First-principles data

crystal	symmetry	case	method	remark	result
TiMoC2	R-3m	neutral Ti vacancy, 28-atom cell	DFT (PBE)	-	electronic density of states near the Fermi level (within about 0.4 eV) 0.330 states/eV per atom
Sn2S3Te	No. 156	-	PBE+D3(BJ)	-	electronic density of states near the Fermi level (within about 0.4 eV) 0.261 states/eV per atom
GeGa2Sb2Te7	No. 156	-	r²SCAN+rVV10	-	electronic density of states near the Fermi level (within about 0.4 eV) 0.297 states/eV per atom
LiIrGa2	I4/mmm	under +1.5% of biaxial strain in the (001) plane	SCAN	-	electronic density of states near the Fermi level (within about 0.4 eV) 0.364 states/eV per atom
A15 Nb3Ga	-	W_Nb, 1-in-24 replacement	DFT (r2SCAN)	-	electronic density of states near the Fermi level (within about 0.4 eV) 1.153 states/eV per atom
CoAu3	Pm-3m	neutral B interstitial, 32-atom cell	DFT (PBEsol)	doubtful	electronic density of states near the Fermi level (within about 0.4 eV) 1.048 states/eV per atom
Ta2WMoP4	No. 8	Mo_Ta[0] (site 1 of 2), cell size N_atoms = 24	DFT (PBEsol)	-	electronic density of states near the Fermi level (within about 0.4 eV) 0.429 states/eV per atom
Sn3Ge5	No. 6	Sb_Sn (site 6 of 6), Sb doping level: 8.33%	DFT (LDA)	-	electronic density of states near the Fermi level (within about 0.4 eV) 0.169 states/eV per atom
Pt5HgP	No. 123	Au_Pt (12-fold site), 1-in-20 replacement	WC	-	electronic density of states near the Fermi level (within about 0.4 eV) 0.414 states/eV per atom
WMoC	No. 30	-	r²SCAN+rVV10	-	electronic density of states near the Fermi level (within about 0.4 eV) 0.503 states/eV per atom
TaNbP2	No. 8	V_P[0] (site 6 of 6), cell size N_atoms = 36	DFT (PBEsol)	-	electronic density of states near the Fermi level (within about 0.4 eV) 0.312 states/eV per atom
MoGeSi	No. 107	Cu_Ge, Cu doping level: 20%	RPBE	-	electronic density of states near the Fermi level (within about 0.4 eV) 0.431 states/eV per atom
SnSiGe2	No. 160	V_Ge[0] (next to 3 Si and 1 Sn), cell size N_atoms = 28	revPBE	-	electronic density of states near the Fermi level (within about 0.4 eV) 0.234 states/eV per atom
9R Li	R-3m	Y substituting for Li (site 1 of 2), 1 in 48	DFT (PBEsol)	-	electronic density of states near the Fermi level (within about 0.4 eV) 0.515 states/eV per atom
HgGeSb2	No. 160	Si_Sb (next to 3 Ge and 1 Hg), Si doping level: 7.14%	revTPSS	-	electronic density of states near the Fermi level (within about 0.4 eV) 0.337 states/eV per atom
HfZr2TiN4	No. 10	-	DFT (PBEsol)	-	electronic density of states near the Fermi level (within about 0.4 eV) 0.349 states/eV per atom
NiAs-type SnCu	P63/mmc	-	DFT (PBEsol)	-	electronic density of states near the Fermi level (within about 0.4 eV) 0.300 states/eV per atom
YCoGa5	No. 123	Ca_Y, 1-in-4 replacement	DFT (PBE)	-	electronic density of states near the Fermi level (within about 0.4 eV) 0.347 states/eV per atom
Ni2Si	No. 62	-	vdW-DF-cx	-	electronic density of states near the Fermi level (within about 0.4 eV) 0.421 states/eV per atom
Fe3CoNi8	No. 10	V_Ni[0] (site 5 of 5), cell size N_atoms = 24	DFT (r2SCAN)	-	electronic density of states near the Fermi level (within about 0.4 eV) 0.570 states/eV per atom; spin polarization near the Fermi level -49.91 %; net spin magnetization integrated over the cell 31.69 μ_B; largest local spin magnetic moment μ_spin 3.061 μ_B
Pb	No. 225	-	DFT (r2SCAN)	doubtful	electronic density of states near the Fermi level (within about 0.4 eV) 0.465 states/eV per atom
YC6	No. 194	C_i[0], cell size N_atoms = 42	DFT (r2SCAN)	-	electronic density of states near the Fermi level (within about 0.4 eV) 0.188 states/eV per atom
Ta2W	No. 123	V_W[0], cell size N_atoms = 24	DFT (PBE)	-	electronic density of states near the Fermi level (within about 0.4 eV) 0.979 states/eV per atom
PtMoSe3Te	No. 156	As_Te, 1-in-4 replacement	rev-vdW-DF2	-	electronic density of states near the Fermi level (within about 0.4 eV) 0.499 states/eV per atom
ZrTiN2	No. 123	V_Zr[0], cell size N_atoms = 32	DFT (PBE)	-	electronic density of states near the Fermi level (within about 0.4 eV) 0.393 states/eV per atom
Ti4AlN5	No. 166	O_N (site 1 of 3), O doping level: 20%	DFT (r2SCAN)	-	electronic density of states near the Fermi level (within about 0.4 eV) 0.329 states/eV per atom
PtPd5Si3	Cm	-	DFT (PBEsol)	-	electronic density of states near the Fermi level (within about 0.4 eV) 0.209 states/eV per atom
SnGe6Si	No. 156	Ge_Sn[0], cell size N_atoms = 32	optB86b-vdW	-	electronic density of states near the Fermi level (within about 0.4 eV) 0.073 states/eV per atom
WTiMoS6	No. 156	-	DFT (r2SCAN)	-	electronic density of states near the Fermi level (within about 0.4 eV) 0.183 states/eV per atom
Pd2Cu3	No. 123	-	DFT (LDA)	doubtful	electronic density of states near the Fermi level (within about 0.4 eV) 0.460 states/eV per atom
MgNi2P	No. 62	-	DFT (PBEsol)	-	electronic density of states near the Fermi level (within about 0.4 eV) 0.385 states/eV per atom
Hf3CN2	No. 164	-	DFT (PBEsol)	-	electronic density of states near the Fermi level (within about 0.4 eV) 0.248 states/eV per atom